Simulation summary

tetragonal CoMnGe in I4mm | HISS (remark: doubtful: it relaxed to a cell whose proportions differ from the given one's by over 8%) | transverse speed of sound in a polycrystal: 2.668 km/s | elastic Debye temperature: 366.0 K
orthorhombic ordered Cd0.2Zn0.8Se0.2Te0.8 in Imm2 | DFT-r2SCAN | transverse speed of sound in a polycrystal: 2.028 km/s | elastic Debye temperature: 220.7 K
Hf6VCrMn8 in I4/mmm | DFT-PBEsol (remark: doubtful) | transverse speed of sound in a polycrystal: 2.405 km/s | elastic Debye temperature: 331.5 K
triclinic AlGaCdSe3Te in P1 | DFT-PBEsol | transverse speed of sound in a polycrystal: 1.936 km/s | elastic Debye temperature: 213.9 K
RuPt4Ni3 in I4/mmm | DFT-r2SCAN | transverse speed of sound in a polycrystal: 2.457 km/s | elastic Debye temperature: 343.3 K
orthorhombic Ag2SrGeS2Se2 in P2_12_12 | PET-OMAD-S (machine-learned potential) | transverse speed of sound in a polycrystal: 1.690 km/s | elastic Debye temperature: 197.8 K
orthorhombic VTiGe2 in Pmm2 | DFT-PBEsol | transverse speed of sound in a polycrystal: 3.081 km/s | elastic Debye temperature: 417.6 K
orthorhombic PbGaLaCa in Amm2 | DFT-PBEsol | transverse speed of sound in a polycrystal: 2.047 km/s | elastic Debye temperature: 220.2 K
orthorhombic ordered Sn0.75Si0.25O2 in C222 | DFT-HSE06 | transverse speed of sound in a polycrystal: 3.463 km/s | elastic Debye temperature: 503.1 K
orthorhombic TaCu2LiSeS3 in Imm2 | MACE-MPA-0 (machine-learned potential) | transverse speed of sound in a polycrystal: 1.790 km/s | elastic Debye temperature: 204.3 K
CdFe2O4 in Imma | DFT-r2SCAN | transverse speed of sound in a polycrystal: 3.228 km/s | elastic Debye temperature: 476.9 K
PdNi12Ag3 in P4/mmm | DFT-PBEsol | transverse speed of sound in a polycrystal: 2.894 km/s | elastic Debye temperature: 423.3 K